{"formula": "MnPd4Cu3Ni intermetallic", "sg": "No. 42", "xc": "MACE-MPA-0 (machine-learned potential)", "formation energy [eV/atom]": -0.12}
{"formula": "MoCo3Si2Ge2", "sg": "No. 1", "xc": "rMS-RPBEl", "remark": "doubtful: it includes the strain energy of another functional's geometry", "formation energy [eV/atom]": -0.25}
{"formula": "ZnPS3", "sg": "No. 148", "case": "two-dimensional structure, 1-layer", "xc": "SevenNet-l3i5+D3(BJ) (machine-learned potential)", "formation energy [eV/atom]": -0.46}
{"formula": "MgScRhPt intermetallic", "sg": "No. 216", "case": "neutral missing Pt atom, 32-site supercell", "xc": "r2SCAN meta-GGA", "mean outward shift of the defect site's first shell of neighbours [Å]": -0.048, "largest shift of a host atom [Å]": 0.088}
{"formula": "yttrium copper phosphide (YCu3P2)", "sg": "No. 164", "case": "Cu-site Zn (7-fold site), Zn doping level: 16.7%", "xc": "DFT (PBEsol)", "lattice constant a [Å]": 3.956, "mean distance from the doped site to its 7 nearest neighbours [Å]": 2.506, "change in volume per atom [%]": 2.920}
{"formula": "potassium barium bismuth oxide (KBa2BiO5)", "sg": "No. 71", "case": "(100) slab, t_film = 8.6 Å", "xc": "HSE06 hybrid DFT", "calculated smallest direct gap [eV]": 2.942}
{"formula": "ZrNbMn4 intermetallic", "sg": "No. 164", "xc": "r2SCAN meta-GGA", "remark": "doubtful: the cells may be in different spin or electronic states, so their differences needn't come from the stated change", "volume [Å³/atom]": 15.6}
{"formula": "Pt2Pd3Zn2 intermetallic", "case": "(100)-cut slab, ~13 Å thick, indexed on the ordered crystal's axes, outermost Pd replaced by Au", "xc": "HSE06 hybrid DFT", "density of states within about 0.2 eV of the Fermi level [states/eV per atom]": 0.283}
{"formula": "titanium iron platinum antimonide (Ti2FePtSb2)", "sg": "No. 122", "xc": "DFT (PBEsol)", "lowest optical phonon at the zone centre (negative if imaginary) [cm⁻¹]": 98.96}
{"formula": "Pt (platinum)", "case": "(10-10)-cut slab, approximately 10 Å thick, with Ag on the outermost Pt sites", "xc": "HSE06 hybrid DFT", "calculated band gap [eV]": 0.00}
{"formula": "ordered Sc0.5In0.25Ga0.25N", "sg": "No. 47", "case": "N-site O (next to 2 In and 4 Sc), 1 in every 16 substituted", "xc": "r2SCAN meta-GGA", "lattice constant a [Å]": 3.143, "lattice constant b [Å]": 4.555, "lattice constant c [Å]": 6.318, "mean distance from the doped site to its 6 nearest neighbours [Å]": 2.308, "change in volume per atom [%]": 0.454}
{"formula": "barium magnesium arsenide (Ba2MgAs2)", "sg": "No. 36", "case": "(100) slab, t_film = 9.1 Å", "xc": "HSE12s", "ionization potential [eV]": 3.49}
{"formula": "CdZn5Se3Te3", "sg": "No. 8", "xc": "r2SCAN meta-GGA", "calculated widest gap near the Fermi level [eV]": 1.456, "calculated gap between filled and empty levels [eV]": 1.456}
{"formula": "MnFeNiGa intermetallic", "sg": "No. 216", "case": "(110) slab, t_film = 4.0 Å", "xc": "PBEsol+DMFT", "calculated band gap [eV]": 0.00}
{"formula": "SrPtZn intermetallic", "sg": "No. 194", "case": "Zn-site Ga, 1 in every 8 substituted", "xc": "vdW-DF2", "remark": "doubtful: it includes the strain energy of another functional's geometry", "substitution energy [eV]": -0.02}
{"formula": "Ir2PdSn4 intermetallic", "sg": "No. 166", "case": "(10-11) slab, t_film = 3.6 Å", "xc": "vdW-DF", "work function [eV]": 4.11}
{"formula": "NiAs-type scandium monotelluride", "xc": "WC", "density of states within about 0.4 eV of the Fermi level [states/eV per atom]": 0.809}
{"formula": "La3ZnIn2", "sg": "P-3m1", "case": "(11-20) surface, 8.1 Å film", "xc": "r2SCAN meta-GGA", "surface energy [J/m2]": 0.83}
{"formula": "calcium iridium oxide (Ca4IrO6)", "sg": "No. 167", "case": "Ca-site Y (8-fold site), 1 in every 16 substituted", "xc": "PET-OMat-S+D3(BJ) (machine-learned potential)", "substitution energy [eV]": -1.93}
{"formula": "Ta6W6S12SbTe11", "sg": "No. 157", "xc": "r2SCAN+D3(BJ)", "lattice constant a [Å]": 5.781, "lattice constant c [Å]": 26.93}
{"formula": "silver gold sulfide (AgAuS2)", "sg": "No. 12", "case": "(010) slab, t_film = 5.4 Å", "xc": "HISS", "remark": "doubtful: it includes the strain energy of another functional's geometry", "surface energy [J/m2]": 1.26}
{"formula": "Ir3PtAl4 intermetallic", "sg": "No. 123", "case": "(110) slab, t_film = 4.1 Å", "xc": "MS-PBEl", "work function [eV]": 4.97}
{"formula": "Co3CuAl2 intermetallic", "sg": "No. 99", "xc": "HISS", "calculated band gap [eV]": 0.00}
{"formula": "Ba3Pd4Zn4 intermetallic", "sg": "No. 217", "case": "(001) slab, t_film = 7.9 Å", "xc": "HSE06 hybrid DFT", "calculated band gap [eV]": 0.00}